With GGA-PBEsol, we obtain for Au diffusion in bulk fcc Rh (remark: the same calculation in r2SCAN missed its lab check) a migration energy of the Au–vacancy pair on Rh sites of 2.02 eV.